Simulation summary

Formula & Space group & System & Theory & Result \\
\hline
ordered Mg0.5Zn0.5O & No. 31 & - & PBEsol & shear modulus (Hill average) 35.43 GPa; Young's modulus (Hill average) 96.78 GPa \\
CdIn2SiO6 & No. 187 & - & LDA & energy of formation -1.80 eV/atom \\
InGaNSb & No. 6 & - & PET-OMat-S (machine-learned potential) & energy of formation 0.08 eV/atom \\
Cd3SeTe2 & No. 44 & +2.25% biaxial strain in the (001) plane, other dimensions held & HSE06@PBE & calculated band gap 1.17 eV \\